SrLa5Au6 in No. 12, point defect Pt_Au (next to 6 Au, 6 La and 2 Sr), on 1 of 18 sublattice sites; DFT-PBEsol; substitution energy: -0.45 eV